Calculated properties

tetradymite-type Sb2SeTe2 (#166), +0.75% biaxial strain in the (0001) plane | PBE+D3(BJ) | lowest zone-center optical phonon frequency (negative if imaginary): 49.31 1/cm